{"formula": "gaseous Ti(NMe2)3(O2CH)", "case": "name: tris(dimethylamido)(formato)titanium", "xc": "ωB97M-V//ωB97X-D3(BJ)", "N 2p share of the orbital emptied by vertical ionization [%]": 64, "H 1s share of the orbital emptied by vertical ionization [%]": 16, "Ti 3d share of the orbital emptied by vertical ionization [%]": 13, "root-mean-square radius of the orbital emptied by vertical ionization [Å]": 1.6}